Computed values

r2SCAN on HSE06 geometries gives the Ga_Al-V_O associate in theta-aluminum oxide (charge +1, spin 1/2, on the Al site with 4 O at a mean 1.77 Å and the O site with 3 Al at a mean 1.83 Å, about Cs symmetry, nucleus: Al with 5 O at 1.83 to 1.96 Å, 3.36 Å from the atom with the most spin, mean of 2 alike) (remark: this charge is never the stable one) a ²⁷Al CQ of 7.94 MHz and an atomic spin population (Voronoi partitioning) of 0.071 electrons.